compound	symmetry	case	functional	remark	result
VCo2Si3	R3m, rhombohedral	Mn_Co center (next to 5 Si and 3 V), on 1 of 8 sublattice sites	v2-sregTM	-	density of states N(E) averaged over approximately EF ± 0.4 eV 0.623 states/eV per atom
IrCuIn4	P4/mmm, tetragonal	-	SOGGA	-	density of states N(E) averaged over approximately EF ± 0.4 eV 0.441 states/eV per atom
Mn5Si3-type pentatitanium trisilicide	-	In_Si center, on 1 of 12 sublattice sites	PBEsol	-	density of states N(E) averaged over approximately EF ± 0.4 eV 0.716 states/eV per atom
A7 elemental antimony	-	Nb_Sb center, on 1 of 54 sublattice sites	r2SCAN-L	-	density of states N(E) averaged over approximately EF ± 0.4 eV 0.277 states/eV per atom
LaY5Sb4As2	P1, triclinic	-	WC	-	density of states N(E) averaged over approximately EF ± 0.4 eV 0.169 states/eV per atom
Si6C	I-4m2, tetragonal	-	HSE06	-	density of states N(E) averaged over approximately EF ± 0.4 eV 0.020 states/eV per atom
TaSn3S6Se2	-	neutral Sn vacancy (next to 6 S) in a sheet, 36-atom cell	WC	-	density of states N(E) averaged over approximately EF ± 0.4 eV 0.272 states/eV per atom
Heusler ScAu2Al	-	neutral v_Au center, 32-atom host supercell	LDA	-	density of states N(E) averaged over approximately EF ± 0.4 eV 0.455 states/eV per atom
ordered RuGe0.125Si0.875	P4/mmm, tetragonal	Sb_Si center (site 5 of 5), with 7.14% antimony	optB88-vdW	-	density of states N(E) averaged over approximately EF ± 0.4 eV 0.228 states/eV per atom
TaRe3S4Te4	R3m	As substituting for S (next to 3 Re), 1 in 16	r2SCAN+SOC	-	density of states N(E) averaged over approximately EF ± 0.4 eV 0.415 states/eV per atom
VFe2Zn3	P4/mmm, tetragonal	-	HSE06	-	density of states N(E) averaged over approximately EF ± 0.4 eV 0.414 states/eV per atom; spin polarization near EF -31.54 %; largest single-site spin moment (m_max) 3.186 μB
FeIr3	Pm-3m, cubic	In_Fe center, on 1 of 8 sublattice sites	r2SCAN	doubtful	density of states N(E) averaged over approximately EF ± 0.4 eV 0.885 states/eV per atom; net spin magnetisation per cell 25.71 μB; largest single-site spin moment (m_max) 3.280 μB
TaVFe2P2	Pmn2_1, orthorhombic	-	PBEsol	-	density of states N(E) averaged over approximately EF ± 0.4 eV 0.658 states/eV per atom; ΔE_mix vs. Pnma VFeP and Pnma TaFeP 7.207 meV/atom
MgPd9Cu2	P4/mmm, tetragonal	-	optPBE-vdW	-	density of states N(E) averaged over approximately EF ± 0.4 eV 0.893 states/eV per atom
Hf4Se7Te	P3m1	Sb substituting for Se (site 6 of 7), 1 in 21	N12	-	density of states N(E) averaged over approximately EF ± 0.4 eV 0.257 states/eV per atom
Zr3InC	Pm-3m	Nb substituting for Zr, 4.17% Nb	PBEsol	-	density of states N(E) averaged over approximately EF ± 0.4 eV 0.546 states/eV per atom